Calculated properties

When a Ga atom (bonded to 4 O at 1.82 to 1.90 Å) (the higher in coupling of 2 such) in amorphous In-Ga-Zn oxide (In:Ga:Zn = 2:3:1) (defect-free, quenched sample 1) is calculated with DFT-r2SCAN (remark: such values missed their lab check; a learned potential made the glass), the quadrupole coupling C_Q of ⁷¹Ga is 13.5 MHz and the field-gradient asymmetry η is 0.15. When wurtzite-structure AlN with 33.3% of its cation sites occupied by In ((0001) film, biaxial strain ε = -2%, one Al32In16N48 quasirandom cell, no domain walls) is calculated with r²SCAN+rVV10 (remark: not checked against measurements), the piezoelectric constant e33 is 1.00 C/m², the piezoelectric constant e31 is -0.72 C/m², the piezoelectric constant e15 is -0.52 C/m² and the piezoelectric constant e31,f of a clamped film is -1.01 C/m².